* polar orthorhombic ZrO2 (space group Pca2_1) with 3.12% of the cations replaced by Y and 3.12% by Ta, zero pressure, one Zr30YTaO64 SQS: DFT (PBEsol) (remark: not checked against measurements) unit-cell edge length a 5.260 Å, b-axis length 5.055 Å, lattice parameter c 5.075 Å